DFT results

Compound & Method & Remark & Result \\
\hline
gas-phase dissociative electron attachment e⁻ + W(NtBu)(NMe2) → W(NMe2)⁻ + NtBu & PBE0-D3(BJ)//ωB97X-D3(BJ) & not checked against measurements; a ground state's spin is unsure & minimum energy thermochemically required for the reaction at 0 K 4.94 eV \\
C_N substitutional defect in freestanding single-layer β-ZrNCl & rev-vdW-DF2 & such values missed their lab check & charge-state transition level (+/2+) referenced to the VBM 0.04 eV; charge-state transition level (+/2+) under the CBM 1.87 eV; vacuum-referenced (+2/+1) charge transition level -6.84 eV; charge-state transition level (-/+) referenced to the VBM 0.82 eV; charge-state transition level (-/+) under the CBM 1.10 eV; vacuum-referenced (+1/-1) charge transition level -6.06 eV \\